Calculated properties

r²SCAN gives a V$_{\mathrm{Mn}}^{0}$ center (site 1 of 4) in Hf$_{3}$NbMn$_{8}$ in R3m (36-atom cell) (remark: doubtful) a D(E) averaged from about 0.4 eV below to about 0.4 eV above E$_{F}$ of 0.874 states/eV per atom, a spin polarization ratio near the Fermi energy of -1.27 %, a net spin magnetic moment per cell of 25.1 μ_B and a maximum local spin moment of 2.761 μ_B.
r²SCAN+SOC gives a Ge$_{\mathrm{Sb}}$ center in Ti$_{2}$SbS in R3m (1 in 16) a D(E) averaged from about 0.4 eV below to about 0.4 eV above E$_{F}$ of 0.650 states/eV per atom.
r²SCAN predicts that an Y$_{\mathrm{La}}$ center in La$_{2}$Rh$_{4}$AgSb$_{3}$ in P-4m2 (1 in 8) has a D(E) averaged from about 0.4 eV below to about 0.4 eV above E$_{F}$ of 0.568 states/eV per atom.
LDA gives selenium (111) in Pm-3m (16.1 Å film) a vacuum work function of 5.2 eV. When Se (phase not stated) is measured, the work function is 5.9 eV (clean surface in vacuum).
HSE06 gives Ti$_{3}$V$_{2}$C$_{5}$ (010) in C2/m (8.4 Å film) a calculated VBM–CBM gap of 0.0 eV.
optB88-vdW gives Sc6PdSi2 in P31m (remark: doubtful: the cell's symmetry or starting geometry may have kept it from a lower structure) a D(E) averaged from about 0.4 eV below to about 0.4 eV above E$_{F}$ of 1.345 states/eV per atom.
HSEsol gives a (100) slab of hashemite (barium chromate) (13.5 Å film) an electron affinity of 2.7 eV.
SCAN gives In5GaP2Sb4 in Cm a calculated VBM–CBM gap of 0.0 eV.